{"compound": "Sn2Ru2CaB", "space_group": "No. 123", "method": "DFT-r2SCAN", "reflectance dip wavelength [nm]": 540, "R at the reflectance dip [%]": 39}
{"compound": "In4Zn2Sc3", "space_group": "No. 12", "method": "DFT-r2SCAN", "reflectance dip wavelength [nm]": 470, "R at the reflectance dip [%]": 47}
{"compound": "AlGa2ZnCa", "space_group": "No. 119", "method": "DFT-r2SCAN", "reflectance dip wavelength [nm]": 430, "R at the reflectance dip [%]": 53}
{"compound": "Sc6RhSn2", "space_group": "P-62m", "method": "DFT-r2SCAN", "reflectance dip wavelength [nm]": 430, "R at the reflectance dip [%]": 40}
{"compound": "Sr7Ge3N2", "space_group": "Cmmm", "method": "DFT-r2SCAN", "reflectance dip wavelength [nm]": 430, "R at the reflectance dip [%]": 36}
{"compound": "ZnRu4Hf3", "space_group": "No. 123", "method": "DFT-r2SCAN", "reflectance dip wavelength [nm]": 460, "R at the reflectance dip [%]": 45}
{"compound": "Tl4CsSb2", "space_group": "No. 65", "method": "r2SCAN+rVV10", "reflectance dip wavelength [nm]": 470, "R at the reflectance dip [%]": 47}
{"compound": "NiPtZnAl", "space_group": "F-43m", "method": "DFT-r2SCAN", "reflectance dip wavelength [nm]": 540, "R at the reflectance dip [%]": 42}
{"compound": "BaSrAl2", "space_group": "Amm2", "method": "DFT-r2SCAN", "reflectance dip wavelength [nm]": 580, "R at the reflectance dip [%]": 39}
{"compound": "B2 RuPu", "method": "DFT-r2SCAN", "reflectance dip wavelength [nm]": 490, "R at the reflectance dip [%]": 52}
{"compound": "Pd2MgSb", "space_group": "No. 123", "method": "DFT-r2SCAN", "reflectance dip wavelength [nm]": 490, "R at the reflectance dip [%]": 42}
{"compound": "Sn2Pt9Sc", "space_group": "No. 123", "method": "DFT-r2SCAN", "reflectance dip wavelength [nm]": 700, "R at the reflectance dip [%]": 54}